Within HSE06//r2SCAN+rVV10, the removal of one surface atom as AlCl3(g) on Cl-substituted, OH-terminated amorphous Al2O3 (rearranged, 3.6 OH nm⁻² replaced) (1.11 nm² supercell) (remark: not checked against measurements; a rebuilt layer, which a real surface needn't reach; an upper bound; one patch of a glass that a learned potential made) is found to have an E_removal (easiest site found, any ligands from the surface) of 5.43 eV.

Within r2SCAN+rVV10, the removal of one surface atom as CCl4(g) on initially clean, unterminated 4H-SiC(11-20) after adsorbing 14.9 nm⁻² of Cl (1.07 nm² supercell) (remark: not checked against measurements; a rebuilt layer, which a real surface needn't reach; an upper bound) is found to have an E_removal (easiest site found, any ligands from the surface) of 7.04 eV.

The removal of one surface atom as TiF4(g) on HF/anatase-TiO2(001) (coverage 5.5 nm⁻², clean starting surface) (1.28 nm² supercell) was studied in r2SCAN+rVV10 (remark: not checked against measurements; a rebuilt layer, which a real surface needn't reach; an upper bound; the starting surface has a lower form), where its E_removal (easiest site found, any ligands from the surface) equals 3.15 eV.

Within r2SCAN+rVV10, the removal of one surface atom as GeO(g) on Ge(100)-(2×1):H (one H per dimer atom) with 0.8 O per nm² adsorbed (1.28 nm² supercell) (remark: not checked against measurements; an upper bound) is found to have an E_removal (easiest site found, any ligands from the surface) of 3.79 eV.

The removal of one surface atom as H2O(g) on rearranged form of hydroxylated tetragonal SrTiO3(001), SrO-ended, with OH that bridge two Sr and lattice OH, after adsorbing 1.7 HF per nm² (1.21 nm² cell) was studied in r2SCAN+rVV10 (remark: not checked against measurements; an upper bound), where its E_removal (easiest site found, any ligands from the surface) equals 1.23 eV.

The removal of one surface atom as SiS(g) on C54-TiSi2(001), restructured from the clean surface, after adsorbing 15.3 S per nm² (1.57 nm² supercell) was studied in rev-vdW-DF2//r2SCAN+rVV10 (remark: not checked against measurements; a rebuilt layer, which a real surface needn't reach; an upper bound), where its E_removal (easiest site found, any ligands from the surface) equals 2.98 eV.

The removal of one surface atom as Mo(g) on H/Mo(100) with 5.1 H atoms nm⁻² adsorbed on the originally clean surface (0.79 nm² supercell) was studied in rev-vdW-DF2//r2SCAN+rVV10 (remark: not checked against measurements; a rebuilt layer, which a real surface needn't reach; an upper bound; r2SCAN+rVV10's magnetism here may be an artefact), where its E_removal (easiest site found, any ligands from the surface) equals 7.20 eV.